{"formula": "Ba₂Zn₂Ga₂Cr₇Sn₂O₂₂", "sg": "P3̄m1, #164", "xc": "r2SCAN+U", "number of electrons in occupied 4p states per Ga atom": 0.8, "occupied Ga 4p band centre relative to EF [eV]": -4.38, "number of electrons in occupied 3d states per Cr atom": 4.1, "occupied Cr 3d band centre relative to EF [eV]": -2.63, "number of electrons in occupied 5s states per Sn atom": 0.6, "occupied Sn 5s band centre relative to EF [eV]": -7.43}